crystal & space group & case & theory & remark & result \\
\hline
gas-phase reaction SiI3N(C(CH3)(NCH3))(CH3) → CH3NC(CH3)NCH2 + SiHI3 & - & - & r²SCAN-D4//PBE0-D3(BJ) & not checked against measurements & Δ$_{r}$H(298 K) 215.1 kJ mol⁻¹ \\
Au & Fm-3m & Cu migration by the vacancy mechanism, path: the lowest for long-range travel, on Au's site, paired with a vacancy of Au & DFT (PBEsol) & - & activation energy for migration 0.62 eV \\
Ca$_{5}$Au$_{4}$ & P2$_{1}$/c & r2SCAN cell and atomic positions, with b > a > c & PBEsol + Boltzmann transport with a constant mean free path & the same calculation in r2SCAN missed its lab check & Hall carrier concentration n$_{H}$ at 295 K (from the magnitude of the mean R$_{H}$) 1.87 ×10²² cm⁻³; carrier Hall mobility normalised to a mean free path of 1 nm at 295 K 1.30 cm²/(V s) \\
bare Co(0001) & - & ordered monolayer of the phosphonic acid C8H19O3P (R-PO(OH)2 → RPO3H* + ½ H2, R = octyl), 3.81 molecules per nm², 1 per cell & rev-vdW-DF2 & this kind of calculation missed its lab check; such tilts were far too large & tail tilt angle θ from the surface normal 51 deg \\
reaction MoF6* + SiI3* → MoF5* + SiFI3* on the Si-terminated Mo3Si(110) surface & - & - & optB88-vdW//rev-vdW-DF2 & this method puts whole depositions too far uphill & energy change of the surface reaction, each species adsorbed on its own -1.08 eV \\
the gas-phase dissociative ionization e⁻ + Al(SiH3)2 → Al(SiH3) + SiH3⁺ + 2 e⁻ & - & - & ωB97M-V//ωB97X-D3(BJ) & not checked against measurements & 0 K thermochemical limit for the reaction 9.52 eV \\
wurtzite AlN with 4.17% In and 4.17% Lu on the cation sublattice & - & relaxed lattice parameters and positions (zero stress), one Al$_{44}$In$_{2}$Lu$_{2}$N$_{48}$ SQS, no configurational averaging & r²SCAN+rVV10 & - & mean in-plane Born effective charge of Al (plane normal to c) 2.55 e; mean BEC of Al along c 2.70 e; mean in-plane Born effective charge of In (plane normal to c) 2.63 e; mean BEC of In along c 2.79 e; mean in-plane Born effective charge of Lu (plane normal to c) 2.78 e; mean BEC of Lu along c 3.13 e \\
gaseous Mg(vinyl)2 & - & name: divinylmagnesium & ωB97M-V without VV10//ωB97X-D3(BJ) & - & dipole moment 0.38 D \\
β-Si3N4(0001) with 6.0 NH2 and 6.0 NH per nm² & - & etch step (*N)SiF3 + HF(g) + NH3(g) → *NH + NH3(g) + SiF4(g) (HF breaking the last Si-N back bond, with NH3 as the proton's relay; once the site has reacted with 2 HF; the site also has a dative bond), 1.50 nm² cell & ωB97M-V//r²SCAN+rVV10 & r2SCAN+rVV10 missed its lab check on barriers; the reference surface relaxed to a lower form & energy barrier from the adsorbed state 0.90 eV; transition state energy with respect to the separated reactants -0.26 eV; reverse activation energy from the adsorbed products 1.61 eV; max_(i<j) (E$_{j}$ − E$_{i}$) along the reaction path, including desorption 1.36 eV \\
amorphous SiO$_{2}$ with a methylated surface, used as a model of SiOCH, having 2.8 Si-CH$_{3}$ and 1.4 OH per square nanometer & - & reaction O-H* + MoCp2H2 → O-MoH2(C5H5)* + CpH (MoCp2H2 = bis(cyclopentadienyl)dihydridomolybdenum), 1.45 nm² supercell & ωB97M-V//r²SCAN+rVV10 & not checked against measurements; one patch of a glass that a learned potential made; the slab may have a lower form & energy change of reaction from isolated reactants to adsorbed products -0.07 eV; overall reaction energy, separated reactants to separated products 1.25 eV; ΔE, separated reactants → separated products, annealed surface 0.96 eV; reaction energy for desorption of the gaseous product 1.31 eV \\
reaction CpH* → (Cp)* + H* on Ni-terminated δ-Ni2Si(100) (axes b < a < c) & - & - & rev-vdW-DF2 & - & d(C–H) at the transition state for the bond being cleaved 1.59 Å; abs(ν$_{imag}$) at the TS, rigid slab 899 cm^-1; total net Bader charge of the adsorbed species in the TS geometry -0.38 e; zero-point energy correction to the forward activation energy -0.18 eV \\
single In adatom on suspended monolayer 1H (trigonal prismatic) MoS$_{2}$ with one Mo site occupied by Nb & - & - & HSE06+rVV10 on r²SCAN+rVV10 geometries & the same calculation in r2SCAN+rVV10 missed its lab check & −ΔE$_{ads}$ at the most stable site, relative to the free atom 3.48 eV; transition-state energy for penetration relative to the free atom 4.21 eV; lowest-energy-site energy with respect to an adatom on the pristine monolayer -2.00 eV; energy difference between the penetration transition state and an adatom on the pristine sheet, positive if the transition state is higher 5.70 eV \\
an interstitial N2 molecule in amorphous In-Zn oxide (In:Zn = 1:3) & - & at a site beside a void where it rests at charge 0 as an N2 molecule, with N bonded to Zn at 2.50 Å, and N bonded to no metal, Fermi level at the conduction band minimum, against N2 gas & hybrid DFT (HSE06) & a learned potential made the glass; not checked against measurements; without dispersion; one site in one model & E$_{f}$ (q = 0) 1.43 eV \\
CH$_{2}$CH* → CH$_{2}$C* + H* on the Mo/N-terminated β-Mo$_{2}$N(001) surface & - & - & RPBE//rev-vdW-DF2 & the top lies below the separated reactants or products & activation energy from the adsorbed reactant -0.01 eV \\
substrate-free HfO$_{2}$ film with a thickness of 3 cation layers, cut parallel to the (111) plane of the polar Pca21 crystal & - & polar c axis, coverage of 4 H$_{2}$O per 45 Å² on each face & one-shot HSE06 on r²SCAN+rVV10 orbitals and geometries & not checked against measurements; some molecules are loosely bound and turn easily; sensitive to the arrangement of H & Δ(E$_{vac}$ − E$_{VBM}$) relative to the bare film (bulk VBM, mean of the two faces) -0.67 eV \\
gas-phase fragmentation of GaCl$_{2}$(NC$_{4}$H$_{8}$)⁺ to Cl⁺ and neutral GaCl(NC$_{4}$H$_{8}$) & - & ligand: pyrrolidino & ωB97M-V//ωB97X-D3(BJ) & not checked against measurements & dissociation energy (T = 0 K) 9.32 eV \\
Lu-doped wurtzite GaN with Lu on 8.33% of cation sites & - & (0001) film, in-plane biaxial strain +3%, a single quasi-random Ga$_{44}$Lu$_{4}$N$_{48}$ configuration & r²SCAN+rVV10 & - & effective number of nearest neighbors of Ga 4.0; mean bond length at Ga sites 1.978 Å; effective number of nearest neighbors of Lu 4.0; mean bond length at Lu sites 2.181 Å; effective number of nearest neighbors of N 3.9; mean bond length at N sites 1.987 Å \\
gas-phase reaction Al(CH2CHCH2)(CH3)2 → Al(CH2CHCH)(CH3) + CH4 & - & - & PBE0-D3(BJ) & the same calculation in ωB97M-V missed its lab check on main-group barriers & activation enthalpy of an individual reaction step at 298 K 195.3 kJ mol⁻¹; S(TS) − S(reactants) at 298 K and 1 bar, single step -12 J/(mol K) \\
a-Al$_{2}$O$_{3}$ surface at a coverage of 7.2 OH/nm² & - & band of the symmetric C-H stretch of CH3 bonded to Si (3 modes per cell) at the reacting site after the step O-H* + SiMe3(NMe2) → O-SiMe3* + HNMe2, cell area 1.1 nm² & DFT (PBEsol) & one small patch, and a learned potential made the glass; the product may have lower forms & avg. bond length (stretching bonds) 1.104 Å \\
tungsten silicide & I4/mmm & - & DFT (r2SCAN) & - & average Bader charge of W 0.08 e; average Bader charge of Si -0.04 e \\
YAG (yttrium aluminium garnet) & - & carbon at the yttrium position, each chemical potential set to the energy per atom of the pure element & r²SCAN with HSE06 band edges & not checked against measurements & defect formation energy at mid-gap 12.08 eV; defect charge state q (E$_{F}$ at midgap) 1 e \\
Ge (Fd-3m) doped with 0.781 at.% substitutional As (3.4×10²⁰ cm⁻³) & - & regularly spaced neutral dopants, constrained to the pristine r2SCAN cell, no SO coupling, CBM assigned to the L point & TASK on r²SCAN geometries & not checked against measurements & electron–dopant scattering potential (rms matrix element × cell volume) for states 0.96 Å⁻¹ apart and 0.02 eV from the band edge 160 eV Å³ \\
unsupported (110) nanosheet of 9 cation layers taken from cubic rock-salt AlN (Fm-3m) & - & clean surface & r²SCAN+rVV10 & not checked against measurements & average Bader charge per cation in cation layer 1 from each surface, both sides averaged 2.29 e; average Bader charge per cation in cation layer 2 from each surface, both sides averaged 2.46 e; average Bader charge per cation in cation layer 3 from each surface, both sides averaged 2.47 e; average Bader charge per cation in cation layer 4 from each surface, both sides averaged 2.47 e; average Bader charge per cation in cation layer 5 from each surface, both sides averaged 2.47 e \\
gaseous Co(CO)2(NO)(OH2)⁻ & - & doublet, in loosely held pieces, anion of: aquadicarbonyl(nitrosyl)cobalt & ωB97X-D3(BJ) & - & zero-point vibrational energy (ZPVE) 1.269 eV \\